When bis(cyclopentadienyl)cobalt adsorbed on a full inhibitor layer of butanethiol (bound by BuSH → C4H9S* + ½ H2; 5.7 per nm²) on bare Ru(0001) (1.57 nm² cell) is calculated with transition-state theory on r2SCAN+rVV10 (remark: not checked against measurements; with estimated vibrations), the Arrhenius activation energy of molecular desorption (250 °C) is 0.41 eV, the log10 of the prefactor of molecular desorption in s⁻¹ (250 °C) is 16.5, the log10 of the rate constant of molecular desorption in s⁻¹ (150 °C) is 11.5 and the log10 of the rate constant of molecular desorption in s⁻¹ (250 °C) is 12.5. When bis(hexafluoroacetylacetonato)copper adsorbed on a full inhibitor layer of butanethiol (bound by BuSH → C4H9S* + ½ H2; 6.1 per nm²) on bare Cu(111) surface (in-plane cell area 1.48 nm²) is calculated with transition-state theory on r2SCAN+rVV10 (remark: not checked against measurements; with estimated vibrations), the Arrhenius activation energy of molecular desorption (250 °C) is 0.93 eV, the log10 of the prefactor of molecular desorption in s⁻¹ (250 °C) is 18.8, the log10 of the rate constant of molecular desorption in s⁻¹ (150 °C) is 7.7, the log10 of the rate constant of molecular desorption in s⁻¹ (250 °C) is 9.8 and the log10 of the rate constant of molecular desorption in s⁻¹ (350 °C) is 11.2. We ran transition-state theory on rev-vdW-DF2//r2SCAN+rVV10 on H2 adsorbed on a full inhibitor layer of butanoic acid (bound by nPrCOOH + OH* → C4H7O2* + H2O; 3.4 per nm²) on amorphous SiO2 with 4.1 OH per nm² (1.45 nm² cell) (remark: r2SCAN+rVV10 missed its lab check on layers' densities and losses; one patch of a glass that a learned potential made; the slab has a lower form) and found that its Arrhenius activation energy of molecular desorption (250 °C) is 0.02 eV, its log10 of the rate constant of molecular desorption in s⁻¹ (150 °C) is 12.5, its log10 of the rate constant of molecular desorption in s⁻¹ (250 °C) is 12.5, its log10 of the rate constant of molecular desorption in s⁻¹ (350 °C) is 12.6 and its log10 of the rate constant of molecular desorption in s⁻¹ (450 °C) is 12.6. We ran transition-state theory on rev-vdW-DF2//r2SCAN+rVV10 on WF6 adsorbed on a full inhibitor layer of acetic acid (bound by AcOH → C2H3O2* + ½ H2; 7.4 per nm²) on bare W(110) (1.48 nm² cell) (remark: not checked against measurements; the adsorbed precursor is ionized, so this holds only at about one per cell; with estimated vibrations) and found that its Arrhenius activation energy of molecular desorption (400 °C) is 0.73 eV, its log10 of the rate constant of molecular desorption in s⁻¹ (250 °C) is 8.4, its log10 of the rate constant of molecular desorption in s⁻¹ (400 °C) is 10.0 and its log10 of the rate constant of molecular desorption in s⁻¹ (550 °C) is 11.0. When MoO2Cl2 adsorbed on a full inhibitor layer of aniline (bound by aniline → aniline*; 1.3 per nm²), less one molecule per cell, on bare Ir(111) surface (in-plane cell area 1.59 nm²) is calculated with transition-state theory on optB88-vdW//r2SCAN+rVV10 (remark: not checked against measurements; a better pose may have been missed; with estimated vibrations), the Arrhenius activation energy of molecular desorption (400 °C) is 2.02 eV, the log10 of the rate constant of molecular desorption in s⁻¹ (250 °C) is -1.6, the log10 of the rate constant of molecular desorption in s⁻¹ (400 °C) is 2.8 and the log10 of the rate constant of molecular desorption in s⁻¹ (550 °C) is 5.5. We ran transition-state theory on ωB97M-V//r2SCAN+rVV10 on trimethylindium adsorbed on a full inhibitor layer of (dimethylamino)trimethylsilane (bound by SiMe3(NMe2) + H* → SiC3H9* + C2H7N; 2.7 per nm²) on amorphous Al2O3 with 7.2 OH per nm² (1.11 nm² cell) (remark: not checked against measurements; one patch of a glass that a learned potential made; the slab has a lower form; with estimated vibrations) and found that its Arrhenius activation energy of molecular desorption (250 °C) is 0.60 eV, its log10 of the rate constant of molecular desorption in s⁻¹ (150 °C) is 9.2, its log10 of the rate constant of molecular desorption in s⁻¹ (250 °C) is 10.6 and its log10 of the rate constant of molecular desorption in s⁻¹ (350 °C) is 11.5. We ran transition-state theory on r2SCAN+rVV10 on MoCl5 adsorbed on a full inhibitor layer of phenol (bound by phenol → C6H5O* + ½ H2; 5.6 per nm²), less one molecule per cell, on bare TiN(100) (1.78 nm² cell) (remark: not checked against measurements; each molecule is taken to wait as the bound ion; its electronic state is in doubt; the adsorbed precursor has a lower state, perhaps behind a barrier; the adsorbed precursor is ionized, so this holds only at about one per cell; with estimated vibrations) and found that its Arrhenius activation energy of molecular desorption (400 °C) is 1.66 eV, its log10 of the prefactor of molecular desorption in s⁻¹ (400 °C) is 16.8, its log10 of the rate constant of molecular desorption in s⁻¹ (250 °C) is 0.8, its log10 of the rate constant of molecular desorption in s⁻¹ (400 °C) is 4.4 and its log10 of the rate constant of molecular desorption in s⁻¹ (550 °C) is 6.7. We ran transition-state theory on rev-vdW-DF2//r2SCAN+rVV10 on trimethylgallium adsorbed on a full inhibitor layer of butanethiol (bound by BuSH + OH* → C4H9S* + H2O; 3.3 per nm²), less one molecule per cell, on amorphous HfO2 with 6.7 OH per nm² (1.19 nm² cell) (remark: not checked against measurements; one patch of a glass that a learned potential made; with estimated vibrations) and found that its Arrhenius activation energy of molecular desorption (250 °C) is 0.80 eV, its log10 of the rate constant of molecular desorption in s⁻¹ (150 °C) is 9.6, its log10 of the rate constant of molecular desorption in s⁻¹ (250 °C) is 11.4 and its log10 of the rate constant of molecular desorption in s⁻¹ (350 °C) is 12.7.